Within DFT (PBEsol), interstitial Mg in C (Fd-3m) (charge +2) (remark: from a small supercell, whose images affect the defect strongly) is found to have an on-site force constant of Mg (in any direction) of 57.9 eV/Å². Mg on Si's site in 3C-SiC (F-43m) (charge -2) was studied in HSE06 hybrid DFT, where its on-site force constant of Mg (in any direction) equals 14.9 eV/Å². Mg on In's site in bixbyite In2O3 (Ia-3) (C2-symmetric In site, charge -1) was studied in HSE06 hybrid DFT, where its on-site force constant of Mg (softest direction) equals 6.2 eV/Å², its on-site force constant of Mg (intermediate direction) equals 7.9 eV/Å² and its on-site force constant of Mg (stiffest direction) equals 8.5 eV/Å².